Mg₃Pb₅S₇Se (R3m, rhombohedral), +1.6% biaxial strain parallel to (0001), zero out-of-plane strain by r2SCAN meta-GGA -> average nearest-neighbor distance ⟨dNN⟩ 2.860 Å, d_min(Mg–first shell) 2.704 Å, maximum first-shell Mg–neighbour separation r_max 2.805 Å